Q: What does PET-OMAD-S+D3(BJ) (machine-learned potential) give for CSe2 (P42/mnm)?
A: The bulk modulus K is 12 GPa.

Task: estimate the r²SCAN+D3(BJ) result for ordered MoS0.5Se1.5 (P3m1).
Answer: bulk modulus K 54 GPa

Task: estimate the EAM (force field) result for Fe3Ni5 (Cmmm).
Answer: bulk modulus K 149 GPa

Task: estimate the SevenNet-0 (machine-learned potential) result for Ta4Ni (I4/m) (remark: doubtful: it relaxed to a cell whose proportions differ from the given one's by over 8%).
Answer: bulk modulus K 202 GPa

Q: What does MACE-MPA-0 (machine-learned potential) give for FeRu6Zn (P4/mmm)?
A: The bulk modulus K is 246 GPa.

Q: What does DFT-PBEsol give for V3CAs (Cmcm)?
A: The bulk modulus K is 209 GPa.

Q: What does SevenNet-0 (machine-learned potential) give for CeCo2Al3 (P6/mmm)?
A: The bulk modulus K is 117 GPa.

Q: What does PET-OMat-S (machine-learned potential) give for HgIn4Sb4Se (R3m)?
A: The bulk modulus K is 39 GPa.